At the r2SCAN level, Se on O's site in monoclinic HfO2 [P21/c] (on the O site with 4 Hf neighbours at a mean 2.20 Å, net spin 0 μB at charge +4 and 1 μB at charge +3, in a metastable form at charge +3) (remark: it has rearranged away from the named sites; one charge is never the lowest (negative U); such barriers missed their lab check, and real ones can be far lower) shows a Marcus-theory energy barrier to electron capture, initial charge +4 of 0.12 eV.